Simulation summary

crystal & system & method & remark & result \\
\hline
stepped silicon (001)-(2×1) surface, rebonded SB edge structure, all other surface sites capped by H & reaction Si2H6(g) → SiH3* + SiH3* (dissociative adsorption) at the two atoms of the upper terrace's last dimer (bare Si and bare Si), 4.73 nm² supercell & transition-state theory on HSE06-D3(BJ)//r²SCAN+rVV10 with a CCSD(T) cluster correction & r2SCAN+rVV10 missed its lab check on barriers & log10 of the rate of crossing the barrier in s⁻¹ (from the gas at 1 Torr, per free site, 400 °C) -1.9; log10 of the rate of crossing the barrier in s⁻¹ (from the gas at 1 Torr, per free site, 600 °C) -1.0; log10 of the rate of crossing the barrier in s⁻¹ (from the gas at 1 Torr, per free site, 800 °C) -0.5; log10 of the rate of crossing the barrier in s⁻¹ (from the gas at 1 Torr, per free site, 1000 °C) 0.0; log10 of the rate constant of crossing the barrier in s⁻¹ (from the adsorbed state, 400 °C) 7.7 \\
the reaction SiH3F* → SiH3* + F* on Si-terminated tetragonal MoSi2(112) & - & RPBE//rev-vdW-DF2 & not checked against measurements & reaction energy (each species adsorbed separately) -1.16 eV \\